The initial uptake of bis(ethylbenzene)molybdenum after the inhibitor pyridine (100 Pa; a full layer wherever it stays) on clean TiN(100) versus amorphous Al2O3 with a surface OH density of 7.2 per nm² (precursor pressure of 10 Pa) was studied in transition-state theory on optB88-vdW//r2SCAN+rVV10 (no better than guessing on published processes) (remark: r2SCAN+rVV10 missed its lab check on sticking probabilities; first steps on ideal surfaces, not a film's selectivity; one patch of a glass that a learned potential made; the limits are for a further step that takes 1 s or no time; the slab has a lower form; this approach missed its lab check on selectivity; uptake on Al2O3 may be too low; uptake on TiN(100) is rough), where its lower limit of log10 of the uptake rate on TiN(100) over that on Al2O3 (150 °C) equals -26.2, its lower limit of log10 of the uptake rate on TiN(100) over that on Al2O3 (250 °C) equals -15.7, its lower limit of log10 of the uptake rate on TiN(100) over that on Al2O3 (350 °C) equals -13.1, its upper limit of log10 of the uptake rate on TiN(100) over that on Al2O3 (150 °C) equals -19.1, its upper limit of log10 of the uptake rate on TiN(100) over that on Al2O3 (250 °C) equals -12.9 and its upper limit of log10 of the uptake rate on TiN(100) over that on Al2O3 (350 °C) equals -8.5.